Simulation summary

## hydroxylated monoclinic HfO₂(001) surface bearing 7.6 bridging OH per nm², reaction O-H* + O-Sn(NMe2)3* → (O)2Sn(NMe2)2* + HNMe2 (later ligand exchange; following O-H* + Sn(NMe2)4 → O-Sn(NMe2)3* + HNMe2; the grafted Sn is bonded to two O and one OH of the surface), 1.06 nm² surface cell
r2SCAN+rVV10 results
remark: charges from the smooth valence density
net Bader charge of the reacting O at the TS: -1.35 e
net Bader charge of the reacting H at the TS: 0.61 e
net Bader charge of the reacting Sn at the TS: 2.32 e
net Bader charge of the reacting N at the TS: -1.25 e